Computed values

formula  space group  system  functional  remark  result
RbFeO6Cl  P312  -  TM  -  mean atomic volume 13.6 A^3/atom
AlPdSrBa  No. 160  -  mBEEF  -  density of states within about 0.2 eV of the Fermi energy 0.958 states/eV per atom; mean magnitude of the group velocity on the Fermi surface 3.111 10⁵ m/s
Al<sub>5</sub>Co<sub>4</sub>Si<sub>3</sub>  No. 215  -  GAM  -  density of states within about 0.4 eV of the Fermi energy 0.643 states/eV per atom; shear modulus (VRH average) 54.13 GPa; E<sub>VRH</sub> 145.3 GPa; highest Γ-point phonon frequency of the simulation cell 410.6 cm^-1; ΔE<sub>mix</sub> vs. Fm-3m CoSi<sub>2</sub> and Fm-3m CoAl<sub>2</sub> 25.77 meV/atom; Poisson's ratio (Hill) 0.342
Au<sub>3</sub>AgTa<sub>4</sub>Zr<sub>4</sub>  No. 107  -  GGA-PBEsol  -  enthalpy of formation -0.28 eV/atom
Sr<sub>2</sub>Si<sub>3</sub>Al<sub>5</sub>  No. 115  fixed Sr<sub>2</sub>Ga<sub>3</sub>Al<sub>5</sub> cell  GGA-PBEsol  -  calculated E<sub>g</sub> 0.00 eV
ZnAg<sub>2</sub>GeS<sub>2</sub>Se<sub>2</sub>  No. 42  -  r2SCAN meta-GGA  -  unit-cell edge length a 7.628 angstrom; unit-cell edge length b 7.873 angstrom; lattice parameter c 12.30 angstrom; volumetric mass density 5.177 g/cm^3; mean nearest-neighbour distance 2.369 angstrom
Na<sub>2</sub>Rb<sub>2</sub>SeTe  No. 99  -  r2SCAN meta-GGA  -  enthalpy of formation -1.25 eV/atom
Cd<sub>3</sub>MgSTe<sub>3</sub>  No. 160  -  GGA-PBEsol  without LO-TO splitting  top zone-centre optical mode 281 cm^-1
In<sub>3</sub>Nb<sub>2</sub>HfTi<sub>6</sub>  No. 65  under biaxial strain of +2.4% in the (001) plane, other dimensions fixed  r2SCAN+rVV10+SOC  -  density of states within about 0.4 eV of the Fermi energy 1.115 states/eV per atom; strain energy per atom 16.09 meV/atom; mean in-plane stress σ<sub>∥</sub> (positive = tensile) 5.541 GPa
ZrGe  No. 63  -3% (001) biaxial strain  GGA-PBEsol  -  density of states within about 0.2 eV of the Fermi energy 0.318 states/eV per atom; mean magnitude of the group velocity on the Fermi surface 4.413 10⁵ m/s; strain energy per atom 25.54 meV/atom; mean in-plane stress σ<sub>∥</sub> (positive = tensile) -7.671 GPa
MgAu2ZnSn  P3m1, no. 156  -  r2SCAN meta-GGA  without LO-TO splitting  top zone-centre optical mode 242 cm^-1
SnAg<sub>3</sub>F<sub>7</sub>  No. 8  at 8 GPa  GGA-PBEsol  -  unit-cell edge length b 7.042 angstrom; lattice parameter c 5.907 angstrom; volumetric mass density 6.921 g/cm^3; mean nearest-neighbour distance 2.104 angstrom; relative volume change -11.63 %